Calculated properties

| compound | symmetry | case | functional | remark | principal ¹¹B hyperfine coupling constant of smallest magnitude [MHz] | intermediate-magnitude principal value of the ¹¹B hyperfine tensor [MHz] | largest-magnitude principal value of the ¹¹B hyperfine tensor [MHz] | core-polarization correction to the ¹¹B Fermi-contact hyperfine coupling [MHz] |
|---|---|---|---|---|---|---|---|---|
| BN | F-43m | Mg on B's site next to a vacancy of N, charge +1, spin 1/2, about C3v symmetry, nucleus: B with 4 N at 1.54 to 1.61 Å, 2.36 Å from the atom with the most spin, mean of 3 alike | HSE06 | in a test radical the isotropic part was over 25% off the all-electron value | 2.57 | 2.75 | 5.22 | -0.44 |